Computed values

crystal; method; remark; log10 of an upper bound on the high-pressure rate constant in s⁻¹ (200 °C); log10 of an upper bound on the high-pressure rate constant in s⁻¹ (300 °C); log10 of an upper bound on the high-pressure rate constant in s⁻¹ (400 °C)
the gas-phase reaction [NbF5]2 → 2 NbF5; a collision-limit estimate on ωB97M(2)//PBE0-D3(BJ); not checked against measurements; 7.7; 9.6; 10.9
gas-phase reaction AlCl2 → AlCl + Cl; a collision-limit estimate on CCSD(T)//PBE0-D3(BJ); not checked against measurements; -16.1; -10.6; -6.8